Computed values

Within r2SCAN+rVV10, an isolated slab with 6 metal-atom layers built from bulk P42/nmc ZrO2 in the (101) orientation (planes indexed in a 3.6 Å × 3.6 Å × 5.2 Å cell, no surface passivation, 1 substitutional Be (Zr site, 2nd cation layer) and 1 vacant O site per 45 Å² cell) (remark: not checked against measurements; the doped film is only metastable) is found to have a solution energy per Be from wurtzite-type (B4) BeO, precipitating monoclinic ZrO2 of 1.808 eV per Be and a change in vacuum-level discontinuity on dopant incorporation (surface near the dopants minus remote surface) of -0.92 eV.